Calculated properties

excess boron atom in a-Ti35Al15N50, in one cell, at the highest saddle of the easiest endless path, with nearby atoms N 1.37, Ti 2.00, Ti 2.06, Ti 2.18, Ti 2.40 Å away, without zero-point energy | RPBE on rescaled r²SCAN geometries (remark: not checked against measurements; for H in metallic glasses such barriers are mostly above the measured ones; a learned potential made the glass) | Ea for permeation per atom, referenced to α-rhombohedral B: 2.68 eV
excess carbon atom in a-W36Si14N50, no ZPVE, mean of per-cell values | RPBE on rescaled r²SCAN geometries (remark: not checked against measurements; a cell of the glass isn't fully settled; the settled glass's own saddles weren't calculated, which makes the barrier unsure; the glass itself settled at a saddle, which makes this unsure; leaves out a cell with no converged saddle; for H in metallic glasses such barriers are mostly above the measured ones; a learned potential made the glass) | activation energy for carbon permeation per atom, relative to diamond: 3.13 eV
excess helium atom in a-Ta36Si14N50, in one cell, at the highest saddle of the easiest endless path, with nearby atoms Ta 1.84, Si 2.06, N 2.17 Å away, without zero-point energy | r2SCAN (remark: not checked against measurements; for H in metallic glasses such barriers are mostly above the measured ones; a learned potential made the glass) | apparent activation energy of He permeation per atom, gas-phase reference: 3.68 eV | diffusion activation energy ED: 3.01 eV
excess oxygen atom in a-Ti60Ni40, in one cell, at the highest saddle of the easiest endless path, with nearby atoms Ti 1.93, Ni 1.96, Ti 1.97, Ti 2.08 Å away, without zero-point energy | PBEsol on rescaled r²SCAN geometries (remark: not checked against measurements; for H in metallic glasses such barriers are mostly above the measured ones; a learned potential made the glass) | per-atom activation energy of the permeation coefficient with spin-triplet O2 gas as the reference: -3.80 eV | diffusion activation energy ED: 1.91 eV
excess hydrogen atom in a-Ta50Si20N30, no ZPVE, mean of per-cell values | RPBE on rescaled r²SCAN geometries (remark: not checked against measurements; for H in metallic glasses such barriers are mostly above the measured ones; a learned potential made the glass) | Ea,perm (per atom, vs. H2 gas): 0.99 eV | diffusion activation energy ED: 1.02 eV
excess oxygen atom in a-Cu50Zr50, single supercell, highest TS on the easiest percolation path, d(Zr) = 1.98, 2.03, 2.05 Å, w/o ZPE | PBEsol on rescaled r²SCAN geometries (remark: not checked against measurements; for H in metallic glasses such barriers are mostly above the measured ones; a learned potential made the glass) | per-atom activation energy of the permeation coefficient with spin-triplet O2 gas as the reference: -3.59 eV
an extra C atom in amorphous W2C, in one cell, at the highest saddle of the easiest endless path, with nearby atoms W 1.91, W 1.92, W 2.10, W 2.40 Å away, without zero-point energy | RPBE on rescaled r²SCAN geometries (remark: not checked against measurements; exchange with the host's own atoms wasn't searched, and may be easier; for H in metallic glasses such barriers are mostly above the measured ones; a learned potential made the glass) | activation energy for carbon permeation per atom, relative to diamond: 2.27 eV | diffusion activation energy ED: 2.55 eV
an extra Cl atom in amorphous Ru80P20, in one cell, at the highest saddle of the easiest endless path, with nearby atoms Ru 2.18, Ru 2.22, Ru 2.23, Ru 2.28, Ru 2.54, Ru 2.71 Å away, without zero-point energy | RPBE on rescaled r²SCAN geometries (remark: not checked against measurements; for H in metallic glasses such barriers are mostly above the measured ones; a learned potential made the glass) | Ea,perm (per atom, vs. Cl2 gas): 4.67 eV | diffusion activation energy ED: 2.30 eV
excess carbon atom in a-Ta4N, single cell, highest saddle along the lowest-barrier percolating path, neighbours Ta at 2.00, 2.04, 2.08, 2.11 Å, no ZPE | RPBE on rescaled r²SCAN geometries (remark: not checked against measurements; for H in metallic glasses such barriers are mostly above the measured ones; a learned potential made the glass) | activation energy for carbon permeation per atom, relative to diamond: 1.02 eV | diffusion activation energy ED: 2.53 eV